Computed values

According to r²SCAN+rVV10 with HSE06 band edges, a C-for-Sb substitution (C_{Sb}) in AlSb (with the pure elements as reservoirs) (remark: not checked against measurements) has a defect formation energy E^f for a mid-gap Fermi level of 1.66 eV and a thermodynamically stable charge state at EF = E_VBM + Eg/2 of -1 e.